| Crystal | Symmetry | Method | Result |
|---|---|---|---|
| monoclinic Cl2NNb | No. 12 | HSE06 | computed energy gap 2.7 eV |
| tetragonal Cu5La6Sb8(112) surface | No. 82 | r2SCAN | surface energy γ 0.9 J/m² |
| Na2Ba7Si2S7 | P21/m | r2SCAN | computed direct band gap 1.71 eV |
| tetragonal AlHf2Os4Sb(201) surface | No. 123 | r2SCAN | surface energy γ 2.7 J/m² |
| orthorhombic HfMnO3 | No. 32 | r2SCAN+U | elastic shear modulus 64 GPa; modulus of elasticity in tension 171 GPa |
| GaTh2SiSe2 | Immm | r2SCAN | mean atomic volume 24 Å^3/atom |
| tetragonal Cu9InMg2Sn4Te16 | No. 81 | r2SCAN+rVV10 | net spin moment 0.0 μB/atom |
| orthorhombic O5TaV | No. 63 | r2SCAN | bulk elastic modulus 100 GPa |